Computed values

| Formula | Space group | Case | Method | Remark | Weakest principal component of the ¹H hyperfine interaction [MHz] | Middle principal ¹H HFC value by magnitude [MHz] | ¹H principal hyperfine coupling constant (largest in magnitude) [MHz] |
|---|---|---|---|---|---|---|---|
| ZrHfO₄ | Pc | defect pair of a Ta atom occupying a Hf lattice site and an interstitial H atom (Ta_Hf–Hᵢ), polar orthorhombic phase, Hf and Zr in alternate (001) planes, charge +1, spin 1/2, about C1 symmetry, nucleus: H with 1 O at 0.98 Å, 1 Zr at 2.42 Å and 1 Hf at 2.44 Å, part of the defect, 2.74 Å from the atom with the most spin | HSE06 hybrid DFT | this charge is never the stable one | -2.26 | -2.46 | 12.0 |